{"formula": "gaseous AsCl2(NCO)", "case": "name: dichloro(isocyanato)arsine", "xc": "G0W0@ωB97X-D3(BJ)//ωB97X-D3(BJ)", "remark": "not checked against measurements", "IE of occupied level 12, numbered from the top with degenerate levels merged [eV]": 21.3, "IE of occupied level 13, numbered from the top with degenerate levels merged [eV]": 25.4, "IE of occupied level 14, numbered from the top with degenerate levels merged [eV]": 26.5, "IE of occupied level 15, numbered from the top with degenerate levels merged [eV]": 29.6, "IE of occupied level 16, numbered from the top with degenerate levels merged [eV]": 34.8}
{"formula": "gaseous GeH3(iBu)", "case": "name: isobutylgermane", "xc": "G0W0@ωB97X-D3(BJ)//ωB97X-D3(BJ)", "remark": "not checked against measurements", "IE of occupied level 12, numbered from the top with degenerate levels merged [eV]": 22.3, "IE of occupied level 13, numbered from the top with degenerate levels merged [eV]": 25.5}